| Formula | Space group | Theory | Result |
|---|---|---|---|
| Mg1 N1 Sc1 Y2 | P4/mmm, #123 | DFT (r2SCAN) | real part of the dielectric function at 633 nm 5.9; imaginary part of the dielectric function at 633 nm 15 |
| Nb2 Ru3 Sn2 | R3m, #160 | DFT (r2SCAN) | elastic stiffness constant C11 333 GPa; elastic stiffness constant C12 150 GPa; elastic stiffness constant C13 136 GPa; elastic stiffness constant C33 327 GPa; elastic stiffness constant C44 87.2 GPa; elastic stiffness constant C14 1.5 GPa |